Crystal	Space group	System	Method	Remark	Result
monoclinic PSb	C2/m, monoclinic	-	r2SCAN+rVV10	-	layer exfoliation energy 25.0 meV/Å^2; E_exfoliation 118 meV/atom; monolayer DOS at E_F 0.12 per eV per atom; single-layer work function Φ 4.60 eV; monolayer thickness t (top to bottom atomic plane) 2.70 Å
rhombohedral BaH2O10V2Zn3	R-3m, rhombohedral	H-site vacancy	r2SCAN with HSE06 band edges	further charges may be stable; By its imaginary polar vibration the perfect crystal would distort at 0 K, and these numbers are for the undistorted form	number of unpaired electrons (q = 0) 1; number of unpaired electrons (q = -1) 0.00
orthorhombic MnRb2Te2	Ibam, orthorhombic	(110) slab, terminated by Rb over Te	r2SCAN+rVV10	-	surface formation energy 0.26 J/m^2
monoclinic GePdS3	C2/m, monoclinic	Pd-site vacancy	r2SCAN+rVV10 with HSE06 band edges	-	ε(+2/+1) − E_v 0.02 eV; E_c − ε(+2/+1) 2.21 eV; ε(+1/0) − E_v 0.44 eV; donor ionization energy (+1/0) 1.79 eV; acceptor ionization energy (0/−1) 0.81 eV; E_c − ε(0/−1) 1.41 eV
monoclinic Cl3CuRb	C2/c, monoclinic	(001) slab, terminated by Cl over Cu, from the bulk band edges	HSE06	-	CBM depth below vacuum 5.69 eV
monoclinic KP3Si2	C2/c, monoclinic	(001) slab, terminated by P over K	r²SCAN	-	surface formation energy 0.31 J/m^2
Sr2GaAlSe5	Cmc21	Si on Al's site	HSE06	-	ε(+1/0) − E_v 1.23 eV; donor ionization energy (+1/0) 1.03 eV; acceptor ionization energy (0/−1) 1.42 eV; E_c − ε(0/−1) 0.85 eV
Na5WO4N	Cmc21	(110) surface, ending in NaO over NaO and NaWO, from the bulk band edges	HSE06	-	ionisation energy 5.34 eV
monoclinic BaP2	P21/c, monoclinic	(10-1) slab, terminated by Ba over Ba and P, from the bulk band edges	r2SCAN+rVV10	-	CBM depth below vacuum 2.40 eV
monoclinic BrRe3S4	P21/c, monoclinic	(011) slab, terminated by Br over S, from the bulk band edges	HSE06	-	CBM depth below vacuum 4.44 eV
cubic NbO7V2	Pa-3, cubic	(111) slab, terminated by 3 O over 3 O and 3 V	r²SCAN	-	work function φ 6.07 eV
suredaite (PbS3Sn)	-	(101) slab, terminated by Pb over half a layer of S, S, PbS and Sn	r2SCAN+rVV10	-	outward shift δz of outer Pb atoms with respect to mid-slab -0.22 Å
cubic IrLa4Mg	F-43m, cubic	(111) slab, terminated by 3 La over Mg, 3 La and 3 Ir and, on the other side, terminated by 3 La over Mg3Ir	r²SCAN	-	surface energy averaged over both terminations 0.82 J/m^2; average tensile surface stress (τ_11 + τ_22)/2 0.7 N/m
Rb2KScF6	I4/m	(001) surface, ending in half a plane of Rb over F, from the bulk band edges	HSE06	-	ionisation energy 7.92 eV
CsLiCN2	P2/c	K on Cs's site, in the growth that favours it most	r2SCAN with HSE06 band edges	-	E_form (E_F at midgap) 0.22 eV
triclinic Cu2Mg7O9	P-1, triclinic	(12-2) slab, terminated by Cu2Mg7O9 over Cu2Mg7O9	r²SCAN	-	surface formation energy 1.12 J/m^2
hexagonal GaN	-	Al–Sc defect pair (Al(Ga)–Sc(Ga))	r²SCAN	-	minimum computed energy of the pair at 4.5 Å relative to the pair at its shortest separation (total charge 0) 0.03 eV
monoclinic Br7Cs2Ge2Rb	C2/m, monoclinic	Cs-site vacancy	r2SCAN+rVV10 with HSE06 band edges	-	acceptor ionization energy (0/−1) 0.01 eV; E_c − ε(0/−1) 1.76 eV
Cd2Ge2As3P	C2	O on As's site, site 4c at 0.25 0.26 0.72	HSE06	further charges may be stable	ε(+1/−1) − E_v 0.50 eV; E_c − ε(+1/−1) 0.32 eV
tetragonal AgAlMg2Te4	I-42m, tetragonal	Al-site vacancy, at the chemical potential limit most favorable to the defect	r2SCAN+rVV10 with HSE06 band edges	-	E_form (E_F at midgap) 1.95 eV
alpha-OSn	-	Ga–K defect pair (Ga(Sn)–K(Sn))	HSE06	shallow levels aren't counted	highest stable charge state 0 e; minimum stable charge -2 e
NiV2O6	P-1	(11-1) surface, ending in 3 O over Ni, from the bulk band edges	r2SCAN+U	-	ionisation energy 7.62 eV
zircon-type ScPO4	I41/amd	C on O's site	r2SCAN with HSE06 band edges	further charges may be stable	number of unpaired electrons (q = +4) 0.00; number of unpaired electrons (q = +2) 0.00; number of unpaired electrons (q = +1) 1; number of unpaired electrons (q = 0) 2; number of unpaired electrons (q = -1) 1; number of unpaired electrons (q = -2) 0.00
tetragonal Ag3CuIn4Te8	P-4, tetragonal	(101) slab, terminated by AgCu over 2 Te and Ag and, on the other side, terminated by 2 Te over 2 In	r2SCAN+rVV10	-	surface energy averaged over both terminations 0.43 J/m^2; average tensile surface stress (τ_11 + τ_22)/2 0.2 N/m
rhombohedral KNdS2	R-3m, rhombohedral	S-site vacancy, at the chemical potential limit most favorable to the defect	r2SCAN+rVV10 with HSE06 band edges	further charges may be stable	E_form (E_F at midgap) -0.38 eV
CaIn2P2	P63/mmc	interstitial H	r2SCAN with HSE06 band edges	further charges may be stable	ε(+1/−1) − E_v 0.46 eV; E_c − ε(+1/−1) 0.66 eV
rhombohedral NiO3Pd	R-3, rhombohedral	(0001) slab, terminated by Ni over 3 O, from the bulk band edges	HSE06	-	CBM depth below vacuum 3.82 eV
monoclinic Ca5N6Si2	C2/m, monoclinic	H interstitial, at the chemical potential limit most favorable to the defect	r2SCAN with HSE06 band edges	-	formation energy at the VBM for charge state +1 -0.71 eV; formation energy at the VBM for charge state -1 3.28 eV
wurtzite BeO	P63mc	Ga on Be's site	r2SCAN with HSE06 band edges	-	ε(+1/−1) − E_v 7.07 eV; E_c − ε(+1/−1) 2.50 eV; ε(−1/−3) − E_v 8.83 eV; E_c − ε(−1/−3) 0.75 eV
monoclinic BaO8P2Si	C2/m, monoclinic	N-for-O substitution, 8j position, fractional coordinates 0.02, 0.25, 0.33, at the defect's most favourable allowed chemical potentials	r2SCAN with HSE06 band edges	further charges may be stable	formation energy at the VBM for charge state 0 2.55 eV; formation energy at the VBM for charge state -1 5.37 eV
monoclinic BSe3Tl3	P21/m, monoclinic	Tl-site vacancy, 2e (0.19, 0.25, 0.02)	HSE06	-	acceptor ionization energy (0/−1) 0.00 eV; E_c − ε(0/−1) 1.23 eV
orthorhombic AsBa2BrSe3	Pnma, orthorhombic	Se-site vacancy, position 8d, fractional coordinates 0.21, 0.0, 0.42, growth limit with the lowest E_form for this defect	r2SCAN+rVV10 with HSE06 band edges	further charges may be stable	E_form (E_F at midgap) 1.24 eV